{"formula": "Pt2SrGe", "sg": "Pnma, no. 62", "xc": "r²SCAN", "field gradient's asymmetry (Ge)": 0.08}
{"formula": "TaMnSr2O6", "sg": "P21/c, no. 14", "xc": "r2SCAN+U", "field gradient's asymmetry (Sr)": 0.56, "field gradient's asymmetry (Mn)": 0.09}
{"formula": "CuYLa2", "sg": "P4mm, no. 99", "xc": "r²SCAN", "field gradient's asymmetry (Y)": 0.00}
{"formula": "Au4VHf", "sg": "P4/mmm, no. 123", "xc": "r²SCAN", "field gradient's asymmetry (V)": 0.42}
{"formula": "Pd4Ag4Au", "sg": "I4/mmm", "xc": "r²SCAN", "field gradient's asymmetry (Pd)": 0.15}
{"formula": "PtNi2Fe", "sg": "P4/mmm, no. 123", "xc": "r²SCAN", "field gradient's asymmetry (Ni)": 0.05}
{"formula": "IrNiScSi2", "sg": "I-4m2, no. 119", "xc": "r²SCAN", "field gradient's asymmetry (Si)": 0.83}
{"formula": "MnCo2AuN", "sg": "P4/mmm", "xc": "r²SCAN", "field gradient's asymmetry (Co)": 0.29}
{"formula": "PtCoMoV", "sg": "Pmmm, no. 47", "xc": "r²SCAN", "field gradient's asymmetry (Mo)": 0.57}
{"formula": "FePt3Zn", "sg": "C2/c", "xc": "r²SCAN", "field gradient's asymmetry (Fe)": 0.01}
{"formula": "AlAu6Hf", "sg": "C2/m, no. 12", "xc": "r²SCAN", "field gradient's asymmetry (Hf)": 0.44}
{"formula": "Ir5La8Ba", "sg": "C2/m, no. 12", "xc": "r²SCAN", "field gradient's asymmetry (Ba)": 0.24}
{"formula": "Ga2Cu2PtLa", "sg": "Cmmm, no. 65", "xc": "r²SCAN", "field gradient's asymmetry (Cu)": 0.25}
{"formula": "AlPt6Pd2", "sg": "P42/mnm, no. 136", "xc": "r²SCAN", "field gradient's asymmetry (Pd)": 0.60, "highest NQR line (Pd) [MHz]": 4.99}
{"formula": "La8S", "sg": "P-62m, no. 189", "xc": "r²SCAN", "field gradient's asymmetry (S)": 0.00}
{"formula": "IrRh2", "sg": "Immm, no. 71", "xc": "r²SCAN", "field gradient's asymmetry (Rh)": 0.12, "field gradient Vzz (Ir) [×10²¹ V/m²]": -3.27, "field gradient's asymmetry (Ir)": 0.21, "quadrupole coupling size (Ir) [MHz]": 64.6, "highest NQR line (Ir) [MHz]": 32.5}
{"formula": "PtCoV", "sg": "Cmcm, no. 63", "xc": "r²SCAN", "field gradient's asymmetry (V)": 0.06, "field gradient's asymmetry (Co)": 0.17}
{"formula": "PtPd2Ni2", "sg": "Immm, no. 71", "xc": "r²SCAN", "field gradient's asymmetry (Pd)": 0.34}
{"formula": "In3Pt4Ba2Sb", "sg": "P-4m2, no. 115", "xc": "r²SCAN", "field gradient's asymmetry (Ba)": 0.46}
{"formula": "Pt2IrRh", "sg": "Pmm2, no. 25", "xc": "r²SCAN", "field gradient's asymmetry (Rh)": 0.74, "field gradient Vzz (Ir) [×10²¹ V/m²]": 2.40, "field gradient's asymmetry (Ir)": 0.07, "quadrupole coupling size (Ir) [MHz]": 47.3, "highest NQR line (Ir) [MHz]": 23.6}
{"formula": "La12ScMg3", "sg": "P4/mmm", "xc": "r²SCAN", "field gradient's asymmetry (Sc)": 0.00}
{"formula": "HgBiF5", "sg": "C2/c, no. 15", "xc": "r²SCAN", "field gradient's asymmetry (Bi)": 0.43, "field gradient Vzz (Hg) [×10²¹ V/m²]": 31.8, "field gradient's asymmetry (Hg)": 0.36}
{"formula": "Ir3Rh2Nb3", "sg": "Immm, no. 71", "xc": "r²SCAN", "field gradient's asymmetry (Rh)": 0.31}
{"formula": "MnRhPtGa", "sg": "Pmmm", "xc": "r²SCAN", "field gradient's asymmetry (Mn)": 0.01, "field gradient's asymmetry (Rh)": 0.33}